Na3CrO4 (sodium chromium oxide) (I-42m, No. 121) / CHGNet 0.3.0 (machine-learned potential) (remark: without LO-TO splitting) / highest-frequency Γ mode without LO–TO splitting: 624 cm^-1
cubic perovskite NbBaO3 (Pm-3m, No. 221) / r²SCAN / density of states within about 0.2 eV of the Fermi energy: 0.253 states/eV per atom / G_VRH: 100.7 GPa / aggregate Young's modulus Y (VRH): 255.7 GPa / C11: 348.6 GPa / C12: 103.3 GPa / C44: 88.26 GPa